With r2SCAN+rVV10, we obtain for the (102) surface of chalcopyrite GaAlAs2 in I-42d a surface energy per unit area of 0.92 J/m2.